Q: What does PBE0-D3(BJ)//ωB97X-D3(BJ) give for the vapor-phase conversion of ZrF₄ and SiCl₃ into ZrF₃ and SiCl₃F by an abstraction mechanism (remark: the same calculation in ωB97M-V missed its lab check on activation energies)?
A: The enthalpy of activation at 298 K (doublet pathway, from separated reactants) is 26.1 kJ/mol.

Q: What does CCSD(T)//ωB97X-D3(BJ) give for the homogeneous gas-phase protolytic reaction between CrO₂Cl₂ and N₂H₄ producing CrO₂(NH₂NH)Cl and HCl (remark: the same calculation in ωB97M-V missed its lab check on activation energies; its basis overbinds saddles with such heavy atoms, so the barrier is probably too low)?
A: The 298 K activation enthalpy for the singlet channel measured from the separated-reactant asymptote is 8.8 kJ/mol.

Task: estimate the r2SCAN-D4//ωB97X-D3(BJ) result for the homogeneous gas-phase silylation step CuI + SiH₂Cl₂ → Cu(SiHCl₂) + HI (remark: not checked against measurements; the saddle lies below the separated products).
Answer: 298 K activation enthalpy for the singlet channel measured from the separated-reactant asymptote 18.9 kJ/mol

Q: What does PBE0-D3(BJ)//ωB97X-D3(BJ) give for the gas-phase silylation YCp3 + SiH4 → Y(SiH3)Cp2 + CpH (remark: not checked against measurements; the saddle lies below the separated products)?
A: The 298 K activation enthalpy for the singlet channel measured from the separated-reactant asymptote is 98.0 kJ/mol.

Q: What does PW6B95-D3(BJ)//ωB97X-D3(BJ) give for the vapor-phase protolysis CpRh(CH2=CH2)2 + PH₃ → Rh(C₂H₄)₂(PH₂) + CpH (remark: the same calculation in ωB97M-V missed its lab check on activation energies)?
A: The 298 K activation enthalpy for the singlet channel measured from the separated-reactant asymptote is 131.3 kJ/mol.

Q: What does PW6B95-D3(BJ)//ωB97X-D3(BJ) give for the gas-phase formation of SiH(CH₃)₃ and Al(CH₃)₂Cl from SiHCl(CH₃)₂ and Al(CH₃)₃ via ligand exchange (remark: not checked against measurements)?
A: The 298 K activation enthalpy for the singlet channel measured from the separated-reactant asymptote is 68.7 kJ/mol.

Task: estimate the PBE0-D3(BJ)//ωB97X-D3(BJ) result for the gas-phase formation of TaH₄(CH₃O) and SiH₃OCH₃ from TaH₃(CH₃O)₂ and SiH₄ via ligand exchange (remark: not checked against measurements; the saddle lies below the separated products).
Answer: 298 K activation enthalpy for the singlet channel measured from the separated-reactant asymptote 45.9 kJ/mol

Q: What does ωB97M-V//ωB97X-D3(BJ) give for the gas-phase abstraction Ir(acac)3 + H → Ir(CH3C(O)CHC(CH2)O)(acac)2 + H2 (acac: acetylacetonate) (remark: this method missed its lab check on activation energies)?
A: The enthalpy of activation at 298 K (doublet pathway, from separated reactants) is 29.0 kJ/mol.

Task: estimate the CCSD(T)//ωB97X-D3(BJ) result for the homogeneous gas-phase protolytic reaction between RuCl₄ and N₂H₄ producing Ru(NH₂NH)Cl₃ and HCl (remark: the same calculation in ωB97M-V missed its lab check on activation energies; a ground state's spin is unsure; spin-contaminated; its basis overbinds saddles with such heavy atoms, so the barrier is probably too low).
Answer: 298 K activation enthalpy for the singlet channel measured from the separated-reactant asymptote -77.0 kJ/mol

Q: What does PW6B95-D3(BJ)//ωB97X-D3(BJ) give for the vapor-phase conversion of Al(CH₃)₂Cl and CF₃ into Al(CH₂)(CH₃)Cl and CHF₃ by an abstraction mechanism (remark: the same calculation in ωB97M-V missed its lab check on activation energies)?
A: The enthalpy of activation at 298 K (doublet pathway, from separated reactants) is 29.9 kJ/mol.

Task: estimate the PBE0-D3(BJ)//ωB97X-D3(BJ) result for the homogeneous gas-phase protolytic reaction between Mo(OH)₂Cl₃ and H₂O producing Mo(OH)₃Cl₂ and HCl (remark: the same calculation in ωB97M-V missed its lab check on activation energies; the saddle lies below the separated products).
Answer: enthalpy of activation at 298 K (doublet pathway, from separated reactants) 5.5 kJ/mol

Q: What does CCSD(T)//ωB97X-D3(BJ) give for the homogeneous gas-phase protolytic reaction between Ti(CH₃)Cl₃ and H₂O₂ producing Ti(CH₃)(OOH)Cl₂ and HCl (remark: the same calculation in ωB97M-V missed its lab check on activation energies; its basis overbinds saddles with such heavy atoms, so the barrier is probably too low)?
A: The 298 K activation enthalpy for the singlet channel measured from the separated-reactant asymptote is 20.0 kJ/mol.